| formula | space group | theory | In2O3–Y2O3 mixing energy (Pbcn endmembers as reference) [meV/atom] |
|---|---|---|---|
| monoclinic Y3InO6 | Pc | DFT (r2SCAN) | 9.949 |
| monoclinic YIn3O6 | Pc | r²SCAN+D3(BJ) | 7.525 |